Computed values

amorphous InGaZnO₄ with a low mass density of 4.75 g cm⁻³, O atom (bonded to 3 In and 1 Ga; to 2 In and 1 Ga without the defect; 2.83 Å from the defect) at interstitial H (charge -1; as H on metal; nearest metals In at 1.7 Å, Zn at 3.2 Å, Ga at 3.4 Å, Ga at 3.7 Å and Zn at 3.8 Å) by r²SCAN (remark: not checked against measurements; a learned potential made the glass; usually not the lowest form at this charge; without the cell's charged background, about 0.2 eV higher per unit of positive charge; with the core hole its sign may differ) → O 1s binding energy shift without final-state effects, relative to the O average in the defect-free film -0.19 eV, initial-state oxygen 1s core-electron binding energy minus that of the same atom without the defect -0.31 eV